Zr₄NS (#109), (100) surface, thickness t = 7.9 Å | HSE06 hybrid DFT | workfunction: 3.21 eV
FePd2Cu (I4/mmm), (100) surface, 7.8 Å film | HSE06 hybrid DFT | workfunction: 4.56 eV